## MnFePd3Ni3 (P-4m2), -2% biaxial strain in the (001) plane
DFT (PBEsol) results
mean atomic volume: 12 Å³/atom

## Y4GaAlSb6 (Pm)
PET-OMat-S (machine-learned potential) results
mean atomic volume: 30 Å³/atom

## SrHgBi (P63/mmc)
PET-OMAD-S (machine-learned potential) results
mean atomic volume: 31 Å³/atom

## InAlO3 (R32)
DFT-LDA results
mean atomic volume: 10 Å³/atom